Calculated properties

Q: What does r2SCAN with spin–orbit coupling give for electrons in the conduction band of Sb$_{2}$SeS$_{2}$ [R$\bar{3}$m, rhombohedral] (remark: The undoped crystal's own electrons and holes change the coefficient by 10 μV/K or more up to 10¹⁸ per cm³ at 600 K and up to 10¹⁹ at 900 K, and the second set's often at heavier doping and lower temperature too. Those values hang on the gap, and on giving electrons and holes the same relaxation time. r2SCAN usually makes a gap too narrow. HSE06 gives these bands a gap of 0.76 eV)?
A: The highest power factor over relaxation time (300 K) is 13 ×10¹⁰ W/(m K² s), the highest power factor over relaxation time (600 K) is 36 ×10¹⁰ W/(m K² s) and the highest power factor over relaxation time (900 K) is 56 ×10¹⁰ W/(m K² s).

Task: estimate the HSE06 with spin–orbit coupling result for electrons in the conduction band of WMoO$_{6}$ [Amm2, orthorhombic].
Answer: highest power factor over relaxation time (300 K) 22 ×10¹⁰ W/(m K² s), highest power factor over relaxation time (600 K) 49 ×10¹⁰ W/(m K² s) and highest power factor over relaxation time (900 K) 75 ×10¹⁰ W/(m K² s)